{"compound": "dissociative electron capture by In(NH2) in the gas phase to form In⁻ and NH2", "method": "CCSD(T)//ωB97X-D3(BJ)", "remark": "not checked against measurements; an atom's spin-orbit lowering may be too small", "thermochemical threshold energy at 0 K [eV]": 2.75}
{"compound": "gas-phase dissociative ionization e⁻ + Ni(CO)2(thf) → Ni(CO)(thf)⁺ + CO + 2 e⁻", "system": "thf: tetrahydrofuran", "method": "PBE0-D3(BJ)//ωB97X-D3(BJ)", "remark": "not checked against measurements; the double hybrid and the other functionals disagree", "thermochemical threshold energy at 0 K [eV]": 7.39}
{"compound": "gas-phase DI channel e⁻ + MoO2Cl(NH2) → 2e⁻ + MoO2(NH2)⁺ + Cl", "method": "CCSD(T)//ωB97X-D3(BJ)", "remark": "not checked against measurements; some of this molecule's thresholds have a large triples correction", "thermochemical threshold energy at 0 K [eV]": 12.73}
{"compound": "the gas-phase dissociative ionization e⁻ + ZnEtCl → ZnEt + Cl⁺ + 2 e⁻", "method": "r2SCAN-D4//ωB97X-D3(BJ)", "remark": "not checked against measurements", "thermochemical threshold energy at 0 K [eV]": 17.63}
{"compound": "gas-phase dissociative ionization e⁻ + GeH2Et2 → GeH2Et + C2H5⁺ + 2 e⁻", "method": "B2GP-PLYP-D3(BJ)//ωB97X-D3(BJ)", "remark": "not checked against measurements", "thermochemical threshold energy at 0 K [eV]": 11.25}
{"compound": "gas-phase ion-pair formation e⁻ + Ge(iPr)Cl3 → Ge(iPr)Cl2⁺ + Cl⁻ + e⁻", "method": "r2SCAN-D4//ωB97X-D3(BJ)", "remark": "not checked against measurements", "thermochemical threshold energy at 0 K [eV]": 7.86}
{"compound": "H⁻ production by DEA to gas-phase SiH2(OSiH3) with SiH(OSiH3) as the neutral fragment", "method": "CCSD(T)//ωB97X-D3(BJ)", "remark": "not checked against measurements", "thermochemical threshold energy at 0 K [eV]": 1.69}
{"compound": "gas-phase dissociative electron attachment e⁻ + MoCl3(NEt2) → MoCl2(NEt2) + Cl⁻", "method": "B2GP-PLYP-D3(BJ)//ωB97X-D3(BJ)", "remark": "not checked against measurements", "thermochemical threshold energy at 0 K [eV]": 0.02}
{"compound": "gas-phase dissociative electron attachment e⁻ + LaCl2(SMe) → LaCl2⁻ + SMe", "method": "PBE0-D3(BJ)//ωB97X-D3(BJ)", "remark": "not checked against measurements", "thermochemical threshold energy at 0 K [eV]": 2.54}
{"compound": "gas-phase dissociative electron attachment e⁻ + n-C6H14 → nBu + C2H5⁻", "system": "parent molecule: hexane", "method": "PBE0-D3(BJ)//ωB97X-D3(BJ)", "remark": "not checked against measurements", "thermochemical threshold energy at 0 K [eV]": 3.97}
{"compound": "gas-phase dissociative electron attachment e⁻ + ZrCp(OH)3 → Zr(OH)3⁻ + Cp", "method": "PBE0-D3(BJ)//ωB97X-D3(BJ)", "remark": "not checked against measurements", "thermochemical threshold energy at 0 K [eV]": 3.64}
{"compound": "gas-phase dissociative ionization e⁻ + Al(iBu)3 → Al(iBu)2 + iBu⁺ (rearranged) + 2 e⁻", "method": "r2SCAN-D4//ωB97X-D3(BJ)", "remark": "not checked against measurements", "thermochemical threshold energy at 0 K [eV]": 9.56}
{"compound": "the gas-phase ion-pair formation e⁻ + RuO2F2 → RuO2F⁺ + F⁻ + e⁻", "method": "B2GP-PLYP-D3(BJ)//ωB97X-D3(BJ)", "remark": "not checked against measurements; the double hybrid and the other functionals disagree; a ground state's spin is unsure; spin-contaminated", "thermochemical threshold energy at 0 K [eV]": 11.82}
{"compound": "gas-phase dissociative ionization e⁻ + GaHMe → GaH + CH3⁺ + 2 e⁻", "method": "ωB97M-V//ωB97X-D3(BJ)", "remark": "not checked against measurements", "thermochemical threshold energy at 0 K [eV]": 11.16}
{"compound": "the gas-phase dissociative electron attachment e⁻ + PtO(OH)2 → Pt(OH)2⁻ + O", "method": "CCSD(T)//ωB97X-D3(BJ)", "remark": "not checked against measurements; some of this molecule's thresholds have a large triples correction", "thermochemical threshold energy at 0 K [eV]": 0.62}
{"compound": "gas-phase DI process e⁻ + CF3OCF=CF2 → 2e⁻ + CF3OCCF2⁺ + F", "system": "parent molecule: perfluoro(methyl vinyl ether)", "method": "ωB97M-V//ωB97X-D3(BJ)", "thermochemical threshold energy at 0 K [eV]": 14.14}